Calculations on SiHCl$_{3}$ adsorbate on a bare β-Si$_{3}$N$_{4}$(0001) slab (molecularly adsorbed at 0.67 per nm²) with r²SCAN+rVV10 (remark: the surface is metastable, as it has a lower form; at best metastable, as a reacted form is lower in r2SCAN+rVV10) yield a d$_{min}$(Cl_ads-Si_surf) of 2.21 angstrom, a d$_{min}$(Si_ads-N_surf) of 1.70 angstrom, a largest Δd(Si-Cl) on adsorption of 0.314 angstrom and a largest Δd(Si-H) on adsorption of 0.001 angstrom.